Q: What does a collision-limit estimate on ωB97M(2)//PBE0-D3(BJ) give for the gas-phase reaction In(NMe2)(OH)2 → In(OH)2 + NMe2 (remark: not checked against measurements)?
A: The upper bound on log10(k∞/s⁻¹) at 200 °C is -6.4, the upper bound on log10(k∞/s⁻¹) at 300 °C is -1.9 and the upper bound on log10(k∞/s⁻¹) at 400 °C is 1.2.

Q: What does r2SCAN+rVV10 give for the reaction O-[C6H11]* + HfCp(NMe2)3 → O-Hf(C5H5)(NMe2)2* + [C6H11]NMe2 (HfCp(NMe2)3 = (cyclopentadienyl)tris(dimethylamido)hafnium) at a full inhibitor layer of 3-hexyne (bound by hexyne + H* → C6H11*; 2.5 per nm²), less one molecule per cell, on amorphous HfO2 film surface with an areal OH density of 6.7/nm² (surface cell area 1.19 nm²) (remark: not checked against measurements; one patch of a glass that a learned potential made)?
A: The reaction energy from the separated reactants to the adsorbed products is -1.84 eV and the net reaction energy with reactants and products at infinite separation is -1.23 eV.

Q: What does PBE0-D3(BJ)//ωB97X-D3(BJ) give for the gas-phase dissociative electron attachment e⁻ + GeHMeCl2 → GeHCl2⁻ + CH3 (remark: not checked against measurements)?
A: The 0 K thermochemical threshold energy is 0.36 eV.

Task: estimate the optB88-vdW//rev-vdW-DF2 result for CH2CHCHC/Mo(110) (remark: the same calculation in rev-vdW-DF2 missed its lab check).
Answer: formation energy referenced to gas-phase CH4 and H2 2.65 eV

Q: What does r2SCAN+rVV10 give for the etch step (*N)2(*NH)SiF + HF(g) → (*N)2SiF2···*NH2 (HF adding across the Si-N back bond (to *NH)) on β-phase Si3N4(0001) with mixed surface termination, 6.0 NH2 plus 6.0 NH per nm² (1.50 nm² supercell)?
A: The length of the newly formed Si-F bond in the product is 1.71 Å and the length of the newly formed N-H bond in the product is 1.03 Å.

Task: estimate the HSE06 result for the V_Zr–H_i pair in ZrSiO4 (I4_1/amd) (most stable configuration of each charge state) (remark: not checked against measurements).
Answer: ΔE_form at ε_vol = -1.5% (hydrostatic), q = -1, E_F at VBM 81 meV, ΔE_form at ε_vol = +1.5% (hydrostatic), q = -1, E_F at VBM -134 meV, strain-induced shift in formation energy under -2% in-plane biaxial strain on (001), q = -1, E_F = E_VBM -86 meV, strain-induced shift in formation energy under +2% in-plane biaxial strain on (001), q = -1, E_F = E_VBM -214 meV, strain-induced shift in formation energy for the lowest-energy defect orientation, uniaxial stress along [100], -1% strain, q = -1, E_F = E_VBM -60 meV and strain-induced shift in formation energy for the lowest-energy defect orientation, uniaxial stress along [100], +1% strain, q = -1, E_F = E_VBM -91 meV

Q: What does r2SCAN-D4/SMD//B3LYP-D4 with no outer waters and a literature proton hydration energy give for the formation of [PtCl3(OH)(H2O)2] and H2O from [PtCl2(OH)2(H2O)2], Cl⁻ and H⁺ in aqueous solution (remark: not checked against measurements, and ωB97M-V/SMD's mean absolute error on binding constants is 8.1 log units)?
A: The log K at 25 °C is 11.2.

Task: estimate the LAK on r2SCAN geometries result for an In atom (bonded to 5 O; to 6 O without the defect; 2.56 Å from the defect) at an O vacancy holding one H (charge +1; as H on metal; the missing O was bonded to 3 In and 1 Ga; nearest metals Ga at 1.9 Å, In at 2.5 Å, In at 2.5 Å, In at 2.6 Å and Ga at 3.3 Å) in a-InGaZnO4 (low density, 5.53 g/cc) (remark: such values missed their lab check, which had only other elements; a learned potential made the glass).
Answer: C_Q (e²qQ/h) of ¹¹⁵In 142 MHz

Q: What does rev-vdW-DF2 give for the reaction H2* → 2 H* on Si-terminated C54-TiSi2(111) precovered with 8.8 Si per nm² (supercell area of 1.36 nm²) (remark: this method missed its lab check on clean surfaces' barriers; DFT didn't follow the whole path; it binds differently on the clean surface)?
A: The transition-state destabilisation relative to the clean surface, both energies referenced to the gas (positive = less stable) is 0.59 eV.

Q: What does GGA-PBEsol give for a rutile TiO2 supercell (8 formula units) containing 1 oxygen vacancy and 2 Sc substituting for Ti ((110) film commensurately strained to a SnO2 substrate, minimum-energy configuration among those examined, Cm symmetry, ideal rutile axes ordered a ≤ b) (remark: not checked against measurements; for one orientation of the dopants; the cell is polar, so this may be a frozen ferroelectric's response; undoped rutile TiO2 comes out much too soft; includes local shifts around the defects)?
A: The ionic polarization P_ion (nominal charges) is 2.1 μC/cm².

Task: estimate the RPBE//rev-vdW-DF2 result for Ir(PF3)4* → Ir(PF3)3* + PF3* on Al/Ir-terminated IrAl(110) (remark: the saddle is mainly another motion than the bond's breaking).
Answer: barrier height from the adsorbed reactant to the transition state 0.11 eV

Q: What does HSE06 + Boltzmann transport with a constant relaxation time give for BaAg2 (P6/mmm) (r2SCAN structure) (remark: the same calculation in r2SCAN missed its lab check on Hall coefficients for a constant mean free path)?
A: The initial slope dρ_H/dB of the ordinary Hall resistivity for B ∥ a at 295 K (negative if electron-like) is -4.34 ×10⁻¹⁰ m³/C, the low-field ordinary Hall coeff. (295 K, B ∥ c, n-type negative) is -4.73 ×10⁻¹⁰ m³/C and the ordinary Hall coefficient R_0 in the weak-field limit at 295 K, averaged over directions (negative for electron-like carriers) is -4.47 ×10⁻¹⁰ m³/C.

Task: estimate the PBEsol ΔSCF on r2SCAN+rVV10 geometries result for a Cl atom (in CH3Cl2Si; bonded to Si, and to Ru of the surface; one of 2 alike) of reacted SiMeCl3 (split into CH3Cl2Si (on Ru) and Cl (on Ru)) on clean Ru(0001) (adsorbed at a surface density of 0.99 × 10¹⁴ per cm²) (remark: its lab check passed, but had no case like this; other products may be lower).
Answer: chlorine 2p3/2 electron binding energy below the Fermi level after calibration against a single experimental peak 199.11 eV

Q: What does ωB97M-V//ωB97X-D3(BJ) give for gaseous Mo(NtBu)(NH2) (name: amido(tert-butylimido)molybdenum)?
A: The energy change of the cation on relaxation from the neutral geometry is -0.66 eV and the energy change of the anion on relaxation from the neutral geometry is -0.06 eV.

Q: What does r²SCAN give for an H atom (neighbours Zn at 1.63 Å (which has 3 O), Ga at 1.78 Å (5 O); nearest O at 2.55 and 2.57 Å) at interstitial H (charge -1; as H on metal; nearest metals Zn at 1.6 Å, Ga at 1.8 Å, In at 3.0 Å, Zn at 3.5 Å and In at 3.5 Å) in amorphous In-Ga-Zn oxide (In:Ga:Zn = 2:1:2) (remark: such values missed their lab check, which had only other elements; a learned potential made the glass; usually not the lowest form at this charge; includes a lasting rearrangement of the glass)?
A: The ²H quadrupole coupling constant C_Q is 0.073 MHz and the asymmetry parameter of the nuclear quadrupole interaction is 0.22.

Q: What does ωB97M-V//PBE0-D3(BJ) give for the gas-phase reaction CuCp(CO) → CuCp + CO (remark: this method missed its lab check; unsure, as CCSD(T) disagrees)?
A: The BDE_298 is 173.5 kJ/mol, the free energy change ΔG for the reaction at 298 K, 1 bar is 128 kJ/mol, the free energy change ΔG for the reaction at 500 K, 1 bar is 95 kJ/mol and the free energy change ΔG for the reaction at 700 K, 1 bar is 63 kJ/mol.

Task: estimate the rev-vdW-DF2 with HSE06 band edges result for Pd on C's site in C (Fd-3m) (with the pure elements as reservoirs) (remark: not converged with the cell's size; not checked against measurements).
Answer: ΔH_f (E_F = E_VBM + E_g/2) 11.99 eV and q minimizing the formation energy E_f(q) at E_F = E_g/2 above the VBM 0.00 e

Q: What does scalar-relativistic LDA give for the Se–Tl pair (neutral atoms, isolated) (lowest state identified, atoms colliding head-on, vs. initial relative kinetic energy) (remark: not checked against measurements; lacks spin-orbit coupling, which matters here)?
A: The distance of closest approach at 1 eV is 1.864 Å, the distance of closest approach at 3 eV is 1.794 Å, the distance of closest approach at 10 eV is 1.643 Å, the distance of closest approach at 30 eV is 1.438 Å and the distance of closest approach at 100 eV is 1.178 Å.

Q: What does r2SCAN+rVV10 give for a single Co adatom on one-layer WS2?
A: The distance to the closest S atom at the transition state for the easiest surface hop is 2.04 Å, the height above the topmost atom of the clean surface at the saddle point of the lowest-barrier hop is 1.05 Å, the Bader charge at the transition state of the lowest-barrier hop is 0.53 e and the adatom local spin magnetic moment, magnitude, by Hirshfeld analysis at the saddle of the minimum-barrier hop is 1.28 Bohr magnetons.

Task: estimate the PBEsol on rescaled r2SCAN geometries result for a free-standing (100) slab, 1.04 nm thick, of RuAl (Pm-3m) (7 atomic layers thick, Al-terminated top and bottom, top side covered with 5.6 ordered O adatoms per nm², current in the [011] direction at 300 K) (remark: not checked against measurements).
Answer: ballistic conductance per unit width at E − E_F = -0.2 eV 11.8 G₀/nm, ballistic conductance per unit width at E − E_F = -0.1 eV 10.7 G₀/nm, ballistic conductance per unit width at E − E_F = +0.1 eV 8.77 G₀/nm and ballistic conductance per unit width at E − E_F = +0.2 eV 7.85 G₀/nm

Q: What does LDA give for a rutile cell of 8 TiO2 formula units with substitution of 1 Al for Ti and 1 F for O (minimum-energy arrangement among those tried, cell and ions relaxed to zero stress, Cm, a ≤ b along the undistorted rutile axes, single-domain state, fixed cell, 0 K) (remark: the same calculation in r2SCAN+rVV10 missed its lab check; undoped rutile TiO2 comes out much too soft)?
A: The orientationally averaged static dielectric constant is 94.9, the static dielectric constant along a is 85.3, the static permittivity ε_b is 85.3 and the zero-frequency relative permittivity for E ∥ c is 114.

Q: What does ωB97M-V//ωB97X-D3(BJ) give for gaseous Mn(MeCp)(CO)2⁻ (anion of: dicarbonyl(methylcyclopentadienyl)manganese)?
A: The spin multiplicity of the ground state is 2.

Task: estimate the r²SCAN result for a Ga atom (bonded to 4 O; 3.95 Å from the defect) at an O vacancy (charge 0; the missing O was bonded to 2 In and 1 Ga; nearest metals Ga at 1.6 Å, In at 1.7 Å, In at 2.2 Å, Zn at 2.7 Å and Ga at 2.7 Å) in amorphous In-Ga-Zn oxide (In:Ga:Zn = 1:3:2) (remark: such values missed their lab check; a learned potential made the glass).
Answer: NQCC C_Q for Ga-71 18.1 MHz and asymmetry parameter of the nuclear quadrupole interaction 0.33

Q: What does transition-state theory on optB88-vdW//r2SCAN+rVV10 give for tricarbonyl(trimethylenemethane)ruthenium adsorbed on a full inhibitor layer of aniline (bound by aniline + OH* → C6H6N* + H2O; 2.7 per nm²), less one molecule per cell, on amorphous TiO2 film surface with an areal OH density of 4.1/nm² (surface cell area 1.46 nm²) (remark: not checked against measurements; one patch of a glass that a learned potential made; with estimated vibrations)?
A: The Arrhenius activation energy of molecular desorption at 250 °C is 0.80 eV, the lg(k_des/s⁻¹), molecular desorption, T = 150 °C is 8.0, the lg(k_des/s⁻¹), molecular desorption, T = 250 °C is 9.9 and the lg(k_des/s⁻¹), molecular desorption, T = 350 °C is 11.1.

Q: What does rev-vdW-DF2 give for the decomposition of adsorbed CH2N to adsorbed CH2 and adsorbed N on silicon-terminated HfSi(210) (indexed with b < c < a) (remark: not checked against measurements)?
A: The reaction energy with each species adsorbed separately is -0.48 eV.

Q: What does ωB97M-V/SMD//B3LYP-D4 give for the breaking of the Y-O bond in a cluster model of Y2O3, Y(OH)F(H2O)-OY(OH)2(H2O), on reaction with H3PO4 in the aqueous phase (3 additional explicit water molecules, 1 M etchant, alternative to the lowest pathway found, incoming group binds to the metal first) (remark: this method missed its lab check; rough, as a constrained structure stands in for a saddle; the metal has fewer neighbors than in many solids, so may react far more easily than its film; the metal may hold too few waters; ωB97M-V's barriers on metals are below measured ones; forms with a further bridge, which can be much lower, were left out)?
A: The overall free-energy barrier ΔG‡ (25 °C, largest climb from the reactants or any earlier minimum) is 39.3 kJ/mol.

Q: What does GGA-PBEsol give for F migration by the interstitial mechanism in rhombohedral LaAlO3 (R-3c) (path: the lowest for long-range travel, charge -1) (remark: rough, as the host's stress is far from linear; a rival form or path lies close; depends on the cell's size; not checked against measurements)?
A: The lowest principal component of the activation elastic dipole tensor, transition state minus the orientation average of the ground state (positive if the crystal expands) is -17.1 eV, the intermediate principal value of the saddle-point elastic dipole tensor relative to the orientation-averaged ground state (positive = expansive) is 8.4 eV and the maximum eigenvalue of the elastic dipole difference P_saddle − ⟨P_gs⟩, with ⟨ ⟩ the average over orientations (positive = expansive) is 26.6 eV.

Task: estimate the ωB97M-V//r2SCAN+rVV10 result for the reaction Al* + 3 F* + SiI4(g) → Al vacancy + AlF2I(g) + SiFI3(g) at a top Al atom (originally bonded to 2 O and 2 F) on am-Al2O3 with 7.2 F per nm² of surface (1.11 nm² supercell) (remark: r2SCAN+rVV10 missed its lab check on which materials etch; one patch of a glass that a learned potential made; the surface is metastable, as it has a lower form).
Answer: ΔE_rxn per atom removed (overall reaction) 2.90 eV

Task: estimate the RPBE//r2SCAN+rVV10 result for the etch reaction CuCl2(s) + 2 CH4(g) → Cu(CH3)2(g) + 2 HCl(g) of CuCl2 (bulk) (C2/m) (remark: only r2SCAN+rVV10 has a lab check's verdict).
Answer: ΔE_rxn per atom removed (overall reaction) 3.47 eV

Task: estimate the LAK on r2SCAN geometries result for SiGe (F-43m) with In on 3.7% of the Ge sites (8.7×10²⁰ cm⁻³) (ordered alloy, periodic array of neutral dopants, at the undoped r2SCAN lattice, no spin-orbit coupling) (remark: the same calculation in HSE06 missed its lab check).
Answer: theoretical change in E_g on adding as many holes to the undoped host in jellium 0.018 eV, hole optical mass in the jellium-doped pure host at equal carrier density 0.343 mₑ and unscreened free-carrier plasma energy of the dopant-free host under p-type jellium doping to the same carrier concentration 1.87 eV

Task: estimate the r2SCAN+rVV10 result for tetragonal (P42/nmc) ZrO2 with Y on 3.12% of the cation sites, Ga on 3.12% of the cation sites and compensating vacancies on 1.56% of the O sites (stress-free, one quasi-random Zr30YGaO63 cell) (remark: this method missed its lab check).
Answer: mean static k value at fixed strain 40.4, smallest principal component of the clamped static dielectric tensor 19.8, intermediate principal static κ at fixed strain 49.1 and largest principal static dielectric constant at fixed strain 52.2

Task: estimate the r2SCAN+rVV10 result for CH4 adsorbed on bare β-Ga2O3(010) (coverage 0.73 per nm², intact) (remark: the surface is metastable, as it has a lower form).
Answer: net QTAIM charge of the adsorbate 0.04 e and adsorption-induced change in vacuum level, ΔE_vac -0.33 eV